When a Ga atom (neighbours O at 1.80, 1.81, 1.85 and 1.85 Å; nearest metal Ga at 3.02 Å; 4.53 Å from the defect) at an O vacancy (charge +1; the missing O was bonded to 3 Ga; nearest metals Ga at 1.7 Å, Ga at 1.9 Å, Ga at 2.4 Å, Ga at 3.3 Å and Ga at 3.6 Å) in amorphous Ga2O3 is calculated with HSE06 on r2SCAN geometries (remark: not checked against measurements; a learned potential made the glass; this method's Ga and In couplings were 30 to 70% too small in two measured radicals; the isotropic part lacks core polarization; this form is never the stable one in HSE06), the Fermi contact term of the ⁶⁹Ga nucleus is 66.9 MHz, the smallest-magnitude ⁶⁹Ga A-tensor principal value is 63.7 MHz, the ⁶⁹Ga hyperfine principal value (intermediate in magnitude) is 64.0 MHz and the ⁶⁹Ga hyperfine principal value (largest in magnitude) is 73.0 MHz.

We ran r2SCAN on a Ga atom (neighbours O at 1.78 and 1.91 Å; H at 1.71 Å; nearest metal Ga at 2.96 Å; 1.69 Å from the defect) with the most spin in its sphere at an O vacancy holding one H (charge 0; as H on metal; the missing O was bonded to 2 Ga and 1 Zn; nearest metals Ga at 1.7 Å, Ga at 1.8 Å, Zn at 3.1 Å, Zn at 3.4 Å and In at 3.8 Å) in amorphous InGaZnO4 of low density (5.24 g/cm³) (remark: not checked against measurements; a learned potential made the glass; this method's Ga and In couplings were 30 to 70% too small in two measured radicals; the isotropic part lacks core polarization; this form is never the stable one in HSE06) and found that its Fermi contact term of the ⁶⁹Ga nucleus is 1910 MHz, its smallest-magnitude ⁶⁹Ga A-tensor principal value is 1836 MHz, its ⁶⁹Ga hyperfine principal value (intermediate in magnitude) is 1841 MHz and its ⁶⁹Ga hyperfine principal value (largest in magnitude) is 2054 MHz.

We ran LAK on r2SCAN geometries on a Ga atom (neighbours O at 1.86, 1.86, 1.88 and 1.89 Å; nearest metal Ga at 3.09 Å; 4.24 Å from the defect) at an O vacancy (charge +1; the missing O was bonded to 2 Ga and 2 Zn; nearest metals Ga at 1.8 Å, Zn at 2.0 Å, Zn at 2.2 Å, Ga at 2.3 Å and Ga at 3.2 Å) in amorphous gallium zinc oxide with an atomic Ga:Zn ratio of 5:1 (remark: not checked against measurements; a learned potential made the glass; the isotropic part lacks core polarization; this form is never the stable one in HSE06) and found that its Fermi contact term of the ⁶⁹Ga nucleus is 78.8 MHz, its smallest-magnitude ⁶⁹Ga A-tensor principal value is 76.5 MHz, its ⁶⁹Ga hyperfine principal value (intermediate in magnitude) is 76.7 MHz and its ⁶⁹Ga hyperfine principal value (largest in magnitude) is 83.3 MHz.